DFT results

r²SCAN+rVV10 predicts that Ba2CaInTe5 (space group Cmc21) has a mean Bader basin volume (Ba) of 28.5 Å³, a mean Bader basin volume (Ca) of 14.8 Å³, a mean Bader basin volume (In) of 23.3 Å³ and a mean Bader basin volume (Te) of 46.3 Å³. DFT-HSE06 gives Na2PbUBr8 (space group P2/m) a calculated least direct gap of 2.28 eV. DFT-r2SCAN gives Y10CoAl3 (space group P63/mmc) an energy of formation of -0.2 eV per atom. r²SCAN+rVV10 predicts that La3GeP (space group Pmmn) has a net moment of 0.1 μB per atom. DFT-r2SCAN gives CaNiPt2 (space group R-3m) an electrons per atom (filled shells, Ni 3d) of 8.9, a band centre from the Fermi level (filled shells, Ni 3d) of -1.57 eV, an electrons per atom (filled shells, Pt 5d) of 9.1 and a band centre from the Fermi level (filled shells, Pt 5d) of -3.52 eV. DFT-r2SCAN gives Ba5Pd2In (space group I4/mcm) a shear modulus of 9.4 GPa, a Young's modulus of 24.9 GPa, a Poisson ratio of 0.32, a density of 5.47 g/cm³, a hydrostatic bulk modulus of 23.2 GPa and a universal anisotropy index of 0.89. r²SCAN+rVV10 gives NaBa3SbS6 (space group R-3c) a nearest neighbours (Sb–S) of 2.53 Å, a nearest neighbours (Na–S) of 2.90 Å and a nearest neighbours (Ba–S) of 3.18 Å. DFT-r2SCAN predicts that La2Pd2Al3 (space group C2/m) (remark: metallic, and in good metals electrons carry most of the heat) has a bulk over shear modulus of 2.39, a longitudinal sound speed of 4.55 km/s, a transverse sound speed of 2.36 km/s, a mean sound speed of 2.64 km/s, a Debye temperature of 282 K and a minimum lattice thermal conductivity of 0.66 W/(m K).